{"formula": "trigonal Co₃Ni₄Sn₄", "sg": "P3m1, no. 156", "xc": "DFT (r2SCAN)", "magnetization M [μ_B/atom]": 0.39}